Simulation summary

compound  case  functional  highest occupied molecular orbital (HOMO) energy at r = 0.25 Å [eV]  highest occupied molecular orbital (HOMO) energy at r = 0.3 Å [eV]  highest occupied molecular orbital (HOMO) energy at r = 0.35 Å [eV]  highest occupied molecular orbital (HOMO) energy at r = 0.4 Å [eV]  highest occupied molecular orbital (HOMO) energy at r = 0.45 Å [eV]  highest occupied molecular orbital (HOMO) energy at r = 0.5 Å [eV]
cobalt–copper neutral-atom pair in isolation  minimum-energy electronic state among those found  scalar-relativistic r2SCAN  -6.04  -4.41  -5.65  -5.98  -5.51  -5.43